DFT results

crystal	symmetry	system	theory	result
Y2PtNiC	P4/mmm	-	HSE06 hybrid DFT	D(E) averaged from about 0.4 eV below to about 0.4 eV above EF 0.374 states/eV per atom
TaMo(110) surface	P4mm	9.0 Å slab	r2SCAN+SOC	workfunction 4.63 eV
Cd₂HgS₃	Cm	Cu_Cd center (site 4 of 4), 1 in every 12 substituted	r2SCAN meta-GGA	length of lattice vector a 15.32 angstrom; unit-cell parameter b 4.143 angstrom; length of lattice vector c 9.848 angstrom; average nearest-neighbor distance at the 4-coordinate dopant site 2.314 angstrom; atomic volume change ΔΩ/Ω0 -2.069 %
Ba2ZnIn	Fm-3m	(110) surface, 8.7 Å film	r2SCAN meta-GGA	workfunction 2.75 eV
SrCaGaSi	Amm2	Ta_Ca center, 1 in every 7 substituted	MACE-MPA-0 (machine-learned potential)	substitution energy 2.34 eV
Cu₂Al₃	P-3m1	Ge_Cu center, 1 in every 12 substituted	r2SCAN meta-GGA	D(E) averaged from about 0.4 eV below to about 0.4 eV above EF 0.251 states/eV per atom
NaCl-type magnesium selenide	-	C_Se center, 1 in every 27 substituted	HSE06 hybrid DFT	net spin magnetisation per cell 2 μB; largest on-site spin moment 0.676 μB
Sc₅Rh₆Ga(001) surface	Immm	20.0 Å slab	GAM	D(E) averaged from about 0.2 eV below to about 0.2 eV above EF 0.498 states/eV per atom
Ta₄AuC₂P	P-6m2	V_Au⁰ center, 32-site supercell, all Δμ = 0 relative to the elemental phases	r2SCAN meta-GGA	formation enthalpy 2.38 eV
TiRuO₃	P2₁/m	Pt_Ti center, 1 in every 8 substituted	TASK	net spin magnetisation per cell 2 μB; largest on-site spin moment 1.006 μB
zirconium germanate(110) surface	I4₁/amd	4.7 Å slab	r2SCAN meta-GGA	surface energy γ 1.28 J/m^2
B₄PAs₂Sb	R3m	-	PET-MAD-S 1.6 (machine-learned potential)	elastic tensor component C44 100.5 GPa; ν_VRH 0.168; empirically estimated Vickers hardness 16.99 GPa; polycrystalline longitudinal elastic wave velocity vl 7.485 km/s; S-wave velocity of the polycrystalline material 4.726 km/s; Debye characteristic temperature from elastic data 638.6 K
ordered GaSe₀.₇₅S₀.₂₅	C2/m	2D slab, 1 layer thick	r2SCAN+rVV10	calculated band gap 2.54 eV
HfPtTe₄	P-3m1	V_Te⁰ center (next to 3 Hf), cell size N_atoms = 24	r2SCAN+rVV10	D(E) averaged from about 0.4 eV below to about 0.4 eV above EF 0.330 states/eV per atom
NaZrS₂	R-3m	-	r2SCAN meta-GGA	calculated band gap 0.00 eV
TiNi4Cu	F-43m	-	LAK	D(E) averaged from about 0.4 eV below to about 0.4 eV above EF 0.667 states/eV per atom